Calculated properties

An O atom (bonded to 1 In, 1 Ga and 1 Zn; 3.04 Å from the defect) at an O vacancy holding one H (charge -1; as H on metal; the missing O was bonded to 2 In, 1 Ga and 1 Zn; nearest metals In at 1.6 Å, In at 2.0 Å, Zn at 2.2 Å, Ga at 3.3 Å and Ga at 3.4 Å) in InGaZnO4 in the amorphous state was studied in r²SCAN (remark: not checked against measurements; a learned potential made the glass; metals trap two of the electrons, and in HSE06 such forms are almost never as stable as charge +1; without the cell's charged background, about 0.2 eV higher per unit of positive charge; with the core hole its sign may differ), where its initial-state O 1s core-level binding energy shift relative to the O average in the defect-free film equals 0.22 eV and its initial-state contribution to the O 1s binding energy shift, referenced to the same atom with no defect present equals 0.15 eV.